DFT results

## CaBi2Te4 in #166
hybrid DFT (HSE06) results
calculated direct band gap: 1.24 eV

## Li2ZnSnTe4 in #121
HSE06+D3 results
calculated direct band gap: 1.53 eV
calculated Eg (with SOC): 1.15 eV
ρ: 5.08 g cm⁻³
signed distance to the hull of all other phases (positive above): 37 meV/atom

## TlAlTe2 in #140
hybrid DFT (HSE06) results
calculated direct band gap: 1.01 eV

## CsGd2Ag3Te5 in Cmcm
hybrid DFT (HSE06) results
calculated direct band gap: 1.77 eV